First-principles data

formula  case  functional  remark  quadrupole coupling C_Q of ¹⁷O [MHz]
non-crystalline In-Ga oxide of metal composition In:Ga = 2:1  O atom (bonded to 2 In and 1 Ga; 3.77 Å from the defect) at an O vacancy holding one H (charge +1; as H on metal; the missing O was bonded to 4 In; nearest metals In at 2.0 Å, In at 2.2 Å, In at 2.3 Å, In at 2.6 Å and In at 3.6 Å)  HSE06 on r2SCAN geometries  such values missed their lab check; a learned potential made the glass  -3.46